crystal; symmetry; system; functional; remark; result
NaMnCl3 (10-11); R-3, No. 148; thickness t = 10.8 Å; HSE06 hybrid DFT; -; ionization potential (IP) 6.96 eV
IrRh; R-3m, No. 166; neutral Rh vacancy (V_Rh), rhodium-rich, 32 atoms/cell; DFT (PBEsol); doubtful; E_f 1.97 eV
Sc5GaN6; C2/m; neutral Sc vacancy (site 3 of 3), 36-atom cell; r2SCAN meta-GGA; -; "average outward displacement of the defect's nearest neighbors 0.138 Å; largest host-atom relaxation distance 0.220 Å"
Pt2Si; P31m, No. 157; W-for-Pt substitution (W_Pt) (4-fold site), sublattice concentration 1/18; SevenNet-l3i5 (machine-learned potential); -; substitutional energy 1.31 eV
NiSO; P4/nmm, No. 129; -; OFR2; -; DOS near EF (about ±0.4 eV) 0.798 states/eV per atom
ordered La2CoSi1.5Ge0.5; Cm, No. 8; -; PET-OMat-S (machine-learned potential); -; bulk modulus B0 75 GPa
Pt2AgGa2; P4/mbm; (100) surface, 7.4 Å film; optB88-vdW; -; E_vac − EF 5.12 eV
IrNiO4; -; (010) slab, thickness ≈ 12 Å, indexed as {110} in the underlying tetragonal cell, C substituted for the outermost O; PBEsol+DMFT; -; "largest persistent d-electron local moment in the paramagnet 1.124 μB; highest instantaneous on-site magnetic moment of the d electrons 1.542 μB; quasiparticle mass enhancement 1/Z 2.450"